Compound, Space group, Theory, Result, measured
BaPdSbO6, P312, HSE, largest absolute integrated magnetization in any Pd atomic sphere 0.29 Bohr magnetons; largest absolute integrated magnetization in any O atomic sphere 0.23 Bohr magnetons, -
Ag(001) coating on α-cristobalite-type SiO2(111), -, r2SCAN+rVV10 with HSE06 band edges, electron Schottky barrier 2.04 eV, "Ag on SiO2 (amorphous): Schottky barrier for electrons 4.2 eV (film, SiO2 electron affinity taken as 0.9 eV, C-V)"